Computed values

With HSE06 ΔSCF on r²SCAN geometries, we obtain for an O atom (neighbours Ga at 1.86 Å (which has 4 O), Zn at 1.94 Å (4 O), In at 2.21 Å (5 O); 2.61 Å from the defect) at an O vacancy (charge +2; the missing O was bonded to 2 In and 2 Zn; nearest metals Zn at 2.4 Å, In at 2.4 Å, In at 2.4 Å, Zn at 2.9 Å and Zn at 3.4 Å) in amorphous In-Ga-Zn oxide (In:Ga:Zn = 1:1:4) (remark: not checked against measurements; a learned potential made the glass; without the cell's charged background, about 0.2 eV higher per unit of positive charge) an O 1s BE shift vs. mean O BE of the defect-free film of 0.65 eV.
With HSE06-D3(BJ)//r²SCAN+rVV10, we obtain for the reaction Ni* + 2 Cl* + CH3CN(g) → Ni vacancy + NiCl2(CH3CN)(g) at a top Ni atom (originally bonded to 5 Cl) on NiCl2(10-14) (1.44 nm² cell) (remark: not checked against measurements) a ΔE_overall per atom removed of 2.35 eV.